Computed values

According to DFT-r2SCAN, Be3AlC2 in P6_3/mmc has a cell volume per atom of 8.3 Å3/atom.
At the DFT-HSE06 level, CaMgCdP2 in P3m1 shows a cell volume per atom of 21.9 Å3/atom.
At the r²SCAN+rVV10 level, Mn3S3·2H2O in C2 shows a cell volume per atom of 12.7 Å3/atom.
At the DFT-PBEsol level, CsBaAs2P5 in P2_1 shows a cell volume per atom of 30.8 Å3/atom.
According to DFT-PBE, In2TiCl6 in Fm-3m has a cell volume per atom of 27.8 Å3/atom.
At the DFT-r2SCAN level, ScAlSi in F-43m shows a cell volume per atom of 18.8 Å3/atom.
According to r²SCAN+U, RaBaFeMoO6 in F-43m has a cell volume per atom of 13.8 Å3/atom.
At the DFT-r2SCAN level, Li4SiO4 in Cmcm shows a cell volume per atom of 8.9 Å3/atom.
According to r²SCAN+U, CrBrF2 in I41/amd has a cell volume per atom of 19.5 Å3/atom.
According to r²SCAN+rVV10, TaWTe4 in C2/m has a cell volume per atom of 26.1 Å3/atom.
At the r²SCAN+rVV10 level, Na2CuBe3As3 in Imm2 shows a cell volume per atom of 16.1 Å3/atom.
At the DFT-r2SCAN level, Rb2CoS3 in C2/m shows a cell volume per atom of 29.5 Å3/atom.